second saddle point on the aqueous H3PO4 pathway breaking the Sn-N bond of SnF3-NHSn(OH)3, a cluster model of a surface-oxidised nitride of Sn, 3 further explicit waters, etchant at 1 mol/L, a path on which the metal first binds the new group; at this point: Sn-N breaks; ωB97M-V/SMD//B3LYP-D4; Wiberg index of the scissile Sn–N bond to the leaving group: 0.12; IAO atomic charge at the Sn centre: 2.08 e; IAO charge on the leaving N: -0.96 e